[DFT-PBEsol] Ni3Ga2Al (P4/mmm): electronic DOS in a window of about ±0.4 eV centered on the Fermi energy = 0.464 states/eV per atom
[vdW-DF] SrPdAuGe2 (F222): electronic DOS in a window of about ±0.4 eV centered on the Fermi energy = 0.441 states/eV per atom
[DFT-r2SCAN] CrHfAs2 (P-3m1), under biaxial strain of +2% in the (0001) plane, other dimensions fixed: electronic DOS in a window of about ±0.4 eV centered on the Fermi energy = 0.455 states/eV per atom, maximum zone-centre vibrational frequency of the computational cell = 231.9 cm^-1, maximum spin magnetic moment on a single atom = 3.262 Bohr magnetons, strain energy = 10.43 meV/atom, mean biaxial stress (tension positive) = 4.327 GPa
[optB86b-vdW] Ti4NiPd (P4/mmm): electronic DOS in a window of about ±0.4 eV centered on the Fermi energy = 0.858 states/eV per atom
[DFT-r2SCAN] Hf4TeSe3 (I4mm): electronic DOS in a window of about ±0.4 eV centered on the Fermi energy = 0.392 states/eV per atom
[DFT (LDA)] VIr3 (Pm-3m): electronic DOS in a window of about ±0.4 eV centered on the Fermi energy = 0.658 states/eV per atom
[r2SCAN+D3(BJ)] 4Hb-TaS2 (P63/mmc), -0.75% biaxial strain in the (11-20) plane: electronic DOS in a window of about ±0.4 eV centered on the Fermi energy = 0.506 states/eV per atom, strain energy = 0.854 meV/atom, mean biaxial stress (tension positive) = -0.955 GPa
[DFT-r2SCAN] BaSi2 (P63/mmc): electronic DOS in a window of about ±0.4 eV centered on the Fermi energy = 0.270 states/eV per atom, intraband plasma frequency ωp (isotropic average) = 3.499 eV, in-plane Drude plasma frequency = 3.585 eV, intraband plasma frequency ωp (E ∥ c) = 3.321 eV, (ρλ)_avg over directions = 27.45 10⁻¹⁶ Ω m², resistivity–mean free path product in the basal plane = 26.76 10⁻¹⁶ Ω m²
[r2SCAN+SOC] Nb9Fe2Ru (C2/m), (001) plane strained biaxially by +2%: electronic DOS in a window of about ±0.4 eV centered on the Fermi energy = 0.707 states/eV per atom, strain energy = 11.48 meV/atom, mean biaxial stress (tension positive) = 5.412 GPa
[BLYP] La4Pb3SiO4 (I4mm) (remark: doubtful): electronic DOS in a window of about ±0.4 eV centered on the Fermi energy = 0.325 states/eV per atom
[r2SCAN+SOC] BaRh2GeP (Fmm2): electronic DOS in a window of about ±0.4 eV centered on the Fermi energy = 0.432 states/eV per atom
[DFT (LDA)] CVMo (P2/m): electronic DOS in a window of about ±0.4 eV centered on the Fermi energy = 0.520 states/eV per atom
[DFT-PBEsol] Ba3Ti2S6 (I4/mmm), (001) plane strained biaxially by +1%: electronic DOS in a window of about ±0.4 eV centered on the Fermi energy = 0.631 states/eV per atom, spin polarisation of the electronic states near the Fermi level = 12.56 %, maximum spin magnetic moment on a single atom = 0.143 Bohr magnetons, strain energy = 2.153 meV/atom, mean biaxial stress (tension positive) = 1.431 GPa
[DFT-r2SCAN] RhAl5 (I4/mcm): electronic DOS in a window of about ±0.4 eV centered on the Fermi energy = 0.289 states/eV per atom
[optB88-vdW] CaAgAuIn (F-43m): electronic DOS in a window of about ±0.4 eV centered on the Fermi energy = 0.397 states/eV per atom
[DFT-HSE06] BaCdGa3 (F222): electronic DOS in a window of about ±0.4 eV centered on the Fermi energy = 0.303 states/eV per atom, maximum zone-centre vibrational frequency of the computational cell = 201.4 cm^-1
[DFT-r2SCAN] TaNb2Ru6Pt3 (C2/m): electronic DOS in a window of about ±0.4 eV centered on the Fermi energy = 0.680 states/eV per atom, maximum zone-centre vibrational frequency of the computational cell = 233.2 cm^-1, enthalpy of mixing ΔH_mix from the P4/mmm end members NbRu2Pt and TaRu2Pt = -0.045 meV/atom
[r2SCAN-L] NbRhSb (F-43m): electronic DOS in a window of about ±0.4 eV centered on the Fermi energy = 0.906 states/eV per atom, spin polarisation of the electronic states near the Fermi level = 54.34 %, maximum spin magnetic moment on a single atom = 0.743 Bohr magnetons
[DFT-r2SCAN] Ti5TaAl2C4 (P3m1): electronic DOS in a window of about ±0.4 eV centered on the Fermi energy = 0.312 states/eV per atom
[r2SCAN+rVV10] YSc3Al4Sn4 (Cm): electronic DOS in a window of about ±0.4 eV centered on the Fermi energy = 0.382 states/eV per atom
[r2SCAN+SOC] VW3Se7Te (P3m1): electronic DOS in a window of about ±0.4 eV centered on the Fermi energy = 0.169 states/eV per atom, maximum spin magnetic moment on a single atom = 1.086 Bohr magnetons, maximum absolute local orbital moment = 0.006 Bohr magnetons
[DFT-PBEsol] Ti2TaNbGe4As4 (I4mm): electronic DOS in a window of about ±0.4 eV centered on the Fermi energy = 0.292 states/eV per atom, modulus of rigidity (Hill average) = 89.99 GPa, E_Hill = 222.6 GPa, maximum zone-centre vibrational frequency of the computational cell = 315.4 cm^-1, enthalpy of mixing ΔH_mix from the P4mm end members TiNbGe2As2 and TiTaGe2As2 = -0.332 meV/atom, ν_VRH = 0.237
[DFT-PBEsol] Hf3Zr3As3P2N (Cm): electronic DOS in a window of about ±0.4 eV centered on the Fermi energy = 0.181 states/eV per atom, modulus of rigidity (Hill average) = 93.69 GPa, E_Hill = 232.9 GPa, maximum zone-centre vibrational frequency of the computational cell = 429.9 cm^-1, enthalpy of mixing ΔH_mix from the R3m end members HfZrAsP and HfZrAsN = 42.24 meV/atom, ν_VRH = 0.243
[DFT (LDA)] MgCdCu4O6 (Pmm2) (remark: doubtful: a missing or small moment may come from starting with too little spin, or none): electronic DOS in a window of about ±0.4 eV centered on the Fermi energy = 0.317 states/eV per atom
[vdW-DF-cx] VMo3Cu4Al4 (I4mm): electronic DOS in a window of about ±0.4 eV centered on the Fermi energy = 0.479 states/eV per atom
[r2SCAN+SOC] PbSi3 (C2/m): electronic DOS in a window of about ±0.4 eV centered on the Fermi energy = 0.114 states/eV per atom
[HSEsol] Ta2Nb4Mo3W3 (Cm): electronic DOS in a window of about ±0.4 eV centered on the Fermi energy = 0.607 states/eV per atom, enthalpy of mixing ΔH_mix from the P2/m end members TaNb2Mo3 and TaNb2W3 = -1.818 meV/atom
[r2SCAN-L] Ga6N2P3As (P3m1): electronic DOS in a window of about ±0.4 eV centered on the Fermi energy = 0.055 states/eV per atom
[DFT-r2SCAN] karelianite (V2O3): electronic DOS in a window of about ±0.4 eV centered on the Fermi energy = 0.479 states/eV per atom, spin polarisation of the electronic states near the Fermi level = 99.15 %, maximum spin magnetic moment on a single atom = 1.659 Bohr magnetons [lab value: ordered moment = 1.2 μB (for V)]
[DFT-PBEsol] ScCuAu3Sn (R3m): electronic DOS in a window of about ±0.4 eV centered on the Fermi energy = 0.583 states/eV per atom, maximum zone-centre vibrational frequency of the computational cell = 257.5 cm^-1
[DFT (LDA)] TiCu3 (P4/mmm): electronic DOS in a window of about ±0.4 eV centered on the Fermi energy = 1.455 states/eV per atom, maximum spin magnetic moment on a single atom = 0.001 Bohr magnetons
[vdW-DF-cx] HfTiAuCu (P4mm): electronic DOS in a window of about ±0.4 eV centered on the Fermi energy = 0.564 states/eV per atom